First-principles data

| Crystal | Space group | Theory | Calculated VBM–CBM gap [eV] |
|---|---|---|---|
| TaZr₂N₃ | No. 71 | AM05 | 0.0 |
| Ni₇Co | No. 225 | WC | 0.0 |
| half-Heusler PtTiGe | No. 216 | HSE12s | 1.5 |
| WMnB₄ | No. 71 | HISS | 0.0 |